{"formula": "(100)-oriented Zr₂TiGa₂ surface", "sg": "P4/mbm", "case": "film 10.5 angstroms in thickness", "xc": "HISS", "net moment [μB per atom]": 0.5}
{"formula": "Rb2RhF6", "sg": "P-3m1", "case": "(11-20) surface, 5.9 Å film", "xc": "r2SCAN+D3(BJ)", "net moment [μB per atom]": 0.1}
{"formula": "(110)-oriented Co₃Zn surface", "sg": "P4/mmm", "case": "film 7.1 angstroms in thickness", "xc": "r2SCAN meta-GGA", "net moment [μB per atom]": 1.3}
{"formula": "LaCrS₃", "sg": "Pnma", "xc": "r2SCAN+rVV10", "net moment [μB per atom]": 0.6}
{"formula": "RbErO2", "sg": "R-3m", "xc": "MS1", "net moment [μB per atom]": 0.8}
{"formula": "CrRh4", "case": "(110) film, about 13 Å thick ({210} on the underlying cubic axes)", "xc": "DFT (PBEsol)", "net moment [μB per atom]": 0.2}
{"formula": "BaYb2NiO5", "sg": "Immm", "case": "(100) surface, 3.7 Å film", "xc": "DFT-LDA", "net moment [μB per atom]": 0.3}
{"formula": "Mn4RhAu3Sb4", "sg": "P-43m", "xc": "DFT-LDA", "net moment [μB per atom]": 1.5}
{"formula": "RhCo₄Pt₃", "sg": "C2/m", "xc": "GAM", "net moment [μB per atom]": 1.2}
{"formula": "ZrU₃S₄Se₄", "sg": "Pm", "xc": "DFT (PBEsol)", "net moment [μB per atom]": 0.5}
{"formula": "U2Co2Sn", "sg": "P4/mbm", "xc": "DFT-LDA", "net moment [μB per atom]": 0.2}
{"formula": "Mg₂LaZn₂", "case": "(100)-oriented film, slab thickness of about 9 Å, indexed in the ordered cell, La atoms nearest the surface replaced with Ce", "xc": "r2SCAN meta-GGA", "remark": "doubtful: the cell isn't fully relaxed", "net moment [μB per atom]": 0.2}
{"formula": "AuCoO2", "sg": "R-3m", "case": "(11-20) surface, 4.3 Å film", "xc": "r2SCAN meta-GGA", "net moment [μB per atom]": 0.6}
{"formula": "V₂AgO₆", "sg": "P1̄", "xc": "HISS", "net moment [μB per atom]": 0.1}
{"formula": "(100)-oriented FePt₂Ni surface", "sg": "I4̄m2", "case": "film 7.4 angstroms in thickness", "xc": "HSE06 hybrid DFT", "net moment [μB per atom]": 1.3}
{"formula": "Rh₂Co₄Pt", "sg": "R3m", "xc": "vdW-DF2", "net moment [μB per atom]": 1.1}
{"formula": "WCo₄Rh₄", "sg": "Cm", "xc": "DFT (PBEsol)", "net moment [μB per atom]": 0.6}
{"formula": "(001)-oriented VNbO₄ surface", "sg": "C2/m", "case": "film 6.2 angstroms in thickness", "xc": "DFT (PBEsol)", "net moment [μB per atom]": 0.3}
{"formula": "PrTlTe2", "sg": "R-3m", "case": "(11-20) surface, 4.5 Å film", "xc": "r2SCAN+SOC", "net moment [μB per atom]": 0.5}
{"formula": "Fe₄Pt₅", "sg": "I4/mmm", "xc": "DFT (PBEsol)", "net moment [μB per atom]": 1.4}
{"formula": "Fe₄Co", "sg": "Fmmm", "xc": "DFT (PBEsol)", "net moment [μB per atom]": 2.2}
{"formula": "CoAg₂Cu₃", "sg": "P3̄m1", "xc": "PBEsol+SOC", "net moment [μB per atom]": 0.3}
{"formula": "Fe2Al", "sg": "P-3m1", "case": "(0001) surface, 12.7 Å film", "xc": "HSE06 hybrid DFT", "net moment [μB per atom]": 1.8}
{"formula": "(100)-oriented HoRu₂Si₂ surface", "sg": "I4/mmm", "case": "film 4.1 angstroms in thickness", "xc": "optPBE-vdW", "net moment [μB per atom]": 0.7}
{"formula": "Fe8Si", "sg": "I4/mmm", "xc": "r2SCAN meta-GGA", "remark": "doubtful: it relaxed to a cell whose proportions differ from the given one's by over 8%", "net moment [μB per atom]": 2.3}
{"formula": "(110)-oriented Mg₄CuO₅ surface", "sg": "I4/mmm", "case": "film 6.3 angstroms in thickness", "xc": "HSE06 hybrid DFT", "net moment [μB per atom]": 0.1}
{"formula": "Fe4NiAl5", "sg": "P4/mmm", "case": "(110) surface, 8.1 Å film", "xc": "HSE06 hybrid DFT", "net moment [μB per atom]": 1.0}
{"formula": "(110)-oriented Co₇Pt₃ surface", "sg": "C2/m", "case": "film 14.0 angstroms in thickness", "xc": "DFT (PBEsol)", "net moment [μB per atom]": 1.4}
{"formula": "(110)-oriented TiV₄Pt₅ surface", "sg": "P4/mmm", "case": "film 5.7 angstroms in thickness", "xc": "r2SCAN meta-GGA", "remark": "doubtful", "net moment [μB per atom]": 1.0}
{"formula": "Pt₃Ni", "case": "(100)-oriented film, slab thickness of about 8 Å", "xc": "WC", "net moment [μB per atom]": 0.3}
{"formula": "CoCu₄", "case": "(0001)-oriented film, approx. thickness: 10 Å, orientation: {111} (parent cubic basis), substitution: Ru for outermost Cu", "xc": "HSE03", "net moment [μB per atom]": 0.9}
{"formula": "LiFeSnPbO6", "sg": "R3", "xc": "LDA+U", "remark": "doubtful: the result may owe much to the strain of another method's geometry", "net moment [μB per atom]": 0.4}